First-principles data

[DFT-PBEsol] ScMoB2 (Amm2), neutral molybdenum vacancy, 28-atom supercell, referenced to the pure elements: formation enthalpy = 4.30 eV
[SevenNet-0 (machine-learned potential)] UO2 (Fm-3m), neutral Cu interstitial, 24-atom cell, O-rich: formation enthalpy = 4.28 eV
[r2SCAN+rVV10] La5Ga2Sn (I4/mcm), neutral gallium antisite on the tin site, 32-atom supercell, referenced to the pure elements (remark: doubtful: it includes the strain energy of another functional's geometry): formation enthalpy = 1.04 eV
[MS-PBEl] In5Al3Sb8 (Cm), neutral Al interstitial, 48-atom cell, from the pure elements (remark: doubtful: it includes the strain energy of another functional's geometry): formation enthalpy = 2.00 eV
[PET-OMat-S (machine-learned potential)] Zr8N7 (C2/m), neutral nitrogen interstitial, 30-site supercell, μ_Zr at the Zr-rich limit: formation enthalpy = 0.43 eV
[optB86b-vdW] Ti2N2O (P1), neutral O vacancy (site 1 of 3), 30-atom cell, from the pure elements (remark: doubtful: it includes the strain energy of another functional's geometry): formation enthalpy = 4.60 eV
[DFT-r2SCAN] MgAg5Ga6 (C2/m), neutral Mg-on-Ga antisite (site 2 of 2), 36-atom cell, from the pure elements: formation enthalpy = -0.40 eV
[DFT-r2SCAN] Ti3Au2In (P4/mmm), neutral titanium antisite on the indium site, 24-atom supercell, referenced to the pure elements: formation enthalpy = 0.41 eV
[DFT-PBEsol] SrPdGe3 (I4mm), neutral Sr vacancy, 25-atom cell, from the pure elements: formation enthalpy = 3.50 eV
[DFT-HSE06] NaIn2GaI4 (P2/m), neutral gallium vacancy, 32-atom supercell, referenced to the pure elements (remark: doubtful: it includes the strain energy of another functional's geometry): formation enthalpy = 0.69 eV
[r2SCAN+D3(BJ)] In3Sn (P4/mmm), neutral indium vacancy (site 1 of 2), 32-site supercell, μ_In at the In-rich limit (remark: doubtful): formation enthalpy = 0.30 eV
[DFT (LDA)] In3PAsSb (P-4m2), neutral In-on-As antisite, 24-atom cell, from the pure elements (remark: doubtful: it includes the strain energy of another functional's geometry): formation enthalpy = 1.53 eV
[SevenNet-l3i5+D3(BJ) (machine-learned potential)] double perovskite Sr2GdRuO6, neutral gadolinium antisite on the ruthenium site, 40-atom supercell, referenced to the pure elements (remark: not the ground state): formation enthalpy = -3.61 eV
[MACE-MPA-0 (machine-learned potential)] Al5P3Sb2 (Imm2), neutral Sb interstitial, 50-atom cell, from the pure elements: formation enthalpy = 3.04 eV
[DFT-HSE06] MgTi3C (Pm-3m), neutral carbon vacancy, 40-atom supercell, referenced to the pure elements (remark: doubtful: it includes the strain energy of another functional's geometry): formation enthalpy = 3.49 eV
[DFT-r2SCAN] TiCoSi (P4/nmm), neutral titanium vacancy, 24-atom supercell, referenced to the pure elements: formation enthalpy = 3.79 eV